Formula & Space group & System & Theory & Remark & CBM depth below vacuum [eV] \\
\hline
3R-WS2 & R3m & sheet, 2 layers & rev-vdW-DF2 & doubtful & 3.98 \\